Within PBEsol, Co3CuAu5In6 [Cm] (far pair) is found to have a near-Fermi-level density of states (DOS, window half-width ≈ 0.4 eV) of 0.777 states/eV per atom, a degree of spin polarisation around E_F of -39.87 %, a maximum spin magnetic moment on a single atom of 0.899 μ_B and a pair interaction energy (negative = attractive) of 0.037 eV.
A cadmium substitutional on magnesium (Cd_Mg) in Mg3Y3Cu2Ga [P-62m] (1 in 9) was studied in r²SCAN+D3(BJ)-ATM, where its near-Fermi-level density of states (DOS, window half-width ≈ 0.4 eV) equals 0.659 states/eV per atom.
Sn4GeSi7 [Cm] was studied in HSE06, where its near-Fermi-level density of states (DOS, window half-width ≈ 0.4 eV) equals 0.028 states/eV per atom.
Mg8FePt11Pd8 [Cm] was studied in r²SCAN, where its near-Fermi-level density of states (DOS, window half-width ≈ 0.4 eV) equals 0.529 states/eV per atom, its degree of spin polarisation around E_F equals -11.63 % and its maximum spin magnetic moment on a single atom equals 3.497 μ_B.